formula	symmetry	method	E$_{form}$ [eV/atom]
Nowotny–Juza ZnLiP	-	LAK	-0.7
Bi$_2$Sr$_2$O$_5$	#62	r2SCANh	-2.1